Crystal  Space group  Case  Method  Result
Bi4Mn2MgCa  Pmm2  under an applied pressure of 6 GPa  LDA (VWN)  calculated band gap 0.00 eV
ordered Hg0.25Zn0.75S  P3m1  -1.5% isotropic strain within the (0001) plane  DFT (PBE)  calculated minimum vertical band gap 0.740 eV